Crystal; Symmetry; Case; Theory; Remark; Result
α-cristobalite SiO2(101) with 4.9 single silanols per nm²; -; "Sb atom (in C6H18BiClSbSi2; bonded to 2 Si and Bi) of the adsorbed product of the step O-BiCl2* + Sb(SiMe3)3 → O-BiCl(Sb(SiMe3)2)* + SiMe3Cl (earlier: BiCl3 binds at O-H and loses Cl as HCl), coverage 0.61 per nm²"; r2SCAN ΔSCF on r2SCAN+rVV10 geometries; "its lab check passed, but had no case like this; its calibration, in a metal, may not carry over; the product may have lower forms; less sure, as electrons probably drifted into a level that the hole pulls down"; EB(Sb 3d5/2) (adsorbate-free surface E_vac = 0, calibrated to one experimental line) 533.15 eV
hafnium oxide; #14; (-111) cleavage through a layer of interstitial H, baddeleyite lattice, a < b < c, β = 100°, 4.57 H per square nanometre or 2 per primitive cell of the plane, neutral supercell charge, cut plane between layers 0.67 Å apart, symmetric O termination; r2SCAN; not checked against measurements; "change in rigid work of separation per H atom relative to the pure crystal -0.45 eV; critical cleavage stress σc for rigid separation 25.5 GPa; relative change in maximum cleavage stress compared with the pristine crystal -10.7 %"